Calculations on Hf$_{2}$TeSe$_{3}$ [P$\bar{3}$m1, No. 164] with PBE+D3(BJ) yield a formation energy of -1.20 eV/atom.
With PBEsol, we obtain for Li3AgPd2H4 [Amm2] (remark: doubtful: it includes the strain energy of another functional's geometry) a formation energy of -0.33 eV/atom.
Calculations on SiGe5C4 [Cm] with PBEsol (remark: doubtful: it includes the strain energy of another functional's geometry) yield a formation energy of 0.76 eV/atom.
Calculations on Mg3WO6 [P21/c] with SCAN (remark: doubtful: it includes the strain energy of another functional's geometry) yield a formation energy of -2.77 eV/atom.
With r²SCAN, we obtain for TiSiN$_{2}$O [Cc, No. 9] (remark: doubtful: it includes the strain energy of another functional's geometry) a formation energy of -1.89 eV/atom.
With PET-MAD-S 1.6 (machine-learned potential), we obtain for ZrHfBr$_{4}$Cl$_{2}$ [C2/m, No. 12] (remark: doubtful: it includes the strain energy of another functional's geometry) a formation energy of -1.81 eV/atom.
Calculations on Ba3Al3SiGe2 [R32] with PET-OMat-S (machine-learned potential) yield a formation energy of -0.44 eV/atom.
Calculations on InGa3As3Sb [Cm] with LDA yield a formation energy of -0.22 eV/atom.
Calculations on B$_{4}$P$_{3}$N [Pm$\bar{3}$m, No. 221] with PBE yield a formation energy of 0.90 eV/atom.
With PET-OMat-S (machine-learned potential), we obtain for TiNbSiGe [Pmmn, No. 59] a formation energy of -0.41 eV/atom.
With PBE+D3(BJ), we obtain for K2ZnCdO3 [P21] a formation energy of -1.32 eV/atom.
With PET-OMAD-S+D3(BJ) (machine-learned potential), we obtain for Al$_{3}$PAsSb [Cm, No. 8] a formation energy of -0.28 eV/atom.
With PBEsol, we obtain for titanium(IV) oxide (TiO$_{2}$) [P3$_{2}$21, No. 154] a formation energy of -3.04 eV/atom. Experiment gives TiO2 (phase not stated) a formation enthalpy of -944.7 kJ/mol, or -3.264 eV/atom (298 K).
Calculations on ZnCdNi4O8 [I-4m2] with MS2 (remark: doubtful: it includes the strain energy of another functional's geometry) yield a formation energy of -1.17 eV/atom.
With PBEsol+D3(BJ), we obtain for InGaSe2 [P-3m1] (remark: doubtful: it includes the strain energy of another functional's geometry) a formation energy of -0.45 eV/atom.
With PBE, we obtain for TiTaAl$_{4}$ [P2/m, No. 10] (remark: doubtful: it includes the strain energy of another functional's geometry) a formation energy of -0.32 eV/atom.
Calculations on NdMn$_{6}$Ge$_{6}$ [P6/mmm, No. 191] with MACE-MPA-0 (machine-learned potential) yield a formation energy of -0.31 eV/atom.
Calculations on a 2D form of beta-indium(II) selenide (1 monolayer) with PBE+D3(BJ) yield a formation energy of -0.41 eV/atom.
Calculations on Bh CoPt [P$\bar{6}$m2, No. 187] with PBEsol yield a formation energy of -0.02 eV/atom. Measurements on CoPt (P4/mmm) find a formation enthalpy of -26.8 kJ/mol (ordered).
Calculations on Li$_{4}$ZnCdCl$_{8}$ [F$\bar{4}$3m, No. 216] with SCAN (remark: doubtful: it includes the strain energy of another functional's geometry) yield a formation energy of -1.77 eV/atom.
With RPBE, we obtain for AgBS$_{2}$ [I$\bar{4}$2d, No. 122] (remark: doubtful: it includes the strain energy of another functional's geometry) a formation energy of -0.17 eV/atom.
With PET-OMat-S+D3(BJ) (machine-learned potential), we obtain for a 2D form of bismuth tellurium iodide (BiTeI) [P3m1, No. 156] (1 monolayer) a formation energy of -0.40 eV/atom.
With r2SCAN+D4, we obtain for Bi2Te3 [R-3m] (remark: doubtful: it includes the strain energy of another functional's geometry) a formation energy of -0.26 eV/atom. In the lab, Bi2Te3 (R-3m) shows a formation enthalpy of -77.4 kJ/mol (298 K).
With LDA, we obtain for MgCd$_{2}$ZnTe$_{4}$ [I$\bar{4}$, No. 82] (remark: doubtful: it includes the strain energy of another functional's geometry) a formation energy of -0.41 eV/atom.